r2SCAN gives BiPd5RhGd (P4/mmm, #123) a bulk modulus of 147 GPa.
r2SCAN gives K2VO6As (Pmc2_1, #26) a bulk modulus of 33 GPa.
r2SCAN+rVV10 gives SrB2O4 (C2/c, #15) a bulk modulus of 78 GPa.
r2SCAN predicts that Cu2Zr7Te2 (Imm2, #44) has a bulk modulus of 107 GPa.
r2SCAN predicts that Pd6Ag2B (P-3m1) has a bulk modulus of 154 GPa.
r2SCAN gives Al3FeY3Ge2 (P-62m, #189) a bulk modulus of 90 GPa.
r2SCAN+rVV10 gives MoGd2O6 (Ccce, #68) a bulk modulus of 125 GPa.
r2SCAN predicts that Rh2KGe2 (I4/mmm, #139) has a bulk modulus of 39 GPa.
r2SCAN predicts that NaAl(CO3)2 (R-3c) has a bulk modulus of 80 GPa.
r2SCAN gives CaLiSiB7 (Pmc2_1, #26) a bulk modulus of 124 GPa.
r2SCAN predicts that Ir3YSi2 (Imma, #74) has a bulk modulus of 218 GPa.
r2SCAN predicts that La3Cu2Br2 (P-3m1) has a bulk modulus of 44 GPa.
r2SCAN gives ScNi4Be (Cmmm) a bulk modulus of 170 GPa.
r2SCAN+rVV10 gives zinc-blende LiI a bulk modulus of 17 GPa. Measurements on LiI (rocksalt, Fm-3m) find a bulk modulus of 17.1 GPa (293 K).
r2SCAN+rVV10 predicts that NiCs2O2 (Immm, #71) (spin-unpolarized) has a bulk modulus of 65 GPa.
r2SCAN predicts that ε-HfH2 has a bulk modulus of 154 GPa.
r2SCAN predicts that NiK2C2 (P-3m1, #164) has a bulk modulus of 40 GPa.
r2SCAN predicts that TaRhPt (Pnma) has a bulk modulus of 268 GPa.
r2SCAN+rVV10 gives Ba4CaCdBi4 (I222) a bulk modulus of 30 GPa.
r2SCAN+U predicts that MnO2 (Pa-3, #205) has a bulk modulus of 259 GPa. Measurements on MnO2 (pyrolusite, P42/mnm) find a bulk modulus of 260 GPa (isothermal).
r2SCAN gives Al2CaSi2 (P-3m1, #164) a bulk modulus of 67 GPa.
r2SCAN predicts that beta-BaZn2As2 (I4/mmm) has a bulk modulus of 55 GPa.
r2SCAN predicts that Tc3N2 (R-3m, #166) has a bulk modulus of 370 GPa.
r2SCAN gives AlNaO2 (P6_3/mmc, #194) a bulk modulus of 149 GPa.